DFT results

When thortveitite-type V2Mn2O7 (-0.8% equibiaxial strain in (001)) is calculated with HSE06 (remark: without LO-TO splitting), the ω_max(Γ) is 938 cm^-1.
When trigonal Al2InScO6 (P-3m1, #164) is calculated with SevenNet-l3i5+D3(BJ) (machine-learned potential) (remark: without LO-TO splitting), the ω_max(Γ) is 757 cm^-1.
We ran GGA-PBEsol on orthorhombic Zn3IrZr4 (Pmmm, #47) (remark: without LO-TO splitting) and found that its ω_max(Γ) is 249 cm^-1.
When tetragonal SnAu2Sb (P4/mmm, #123) is calculated with SevenNet-l3i5 (machine-learned potential) (remark: without LO-TO splitting), the ω_max(Γ) is 111 cm^-1.
When trigonal HgAsSb (P3m1, #156) is calculated with LDA (remark: without LO-TO splitting), the ω_max(Γ) is 167 cm^-1.
When orthorhombic Fe2VB4 (Immm, #71) is calculated with SevenNet-0 (machine-learned potential) (remark: without LO-TO splitting), the ω_max(Γ) is 682 cm^-1.
We ran MACE-MPA-0 (machine-learned potential) on B4BiAsSb2 (Amm2) (remark: without LO-TO splitting) and found that its ω_max(Γ) is 500 cm^-1.
When trigonal PtLiRbF6 (P312, #149) is calculated with AM05 (remark: without LO-TO splitting), the ω_max(Γ) is 576 cm^-1.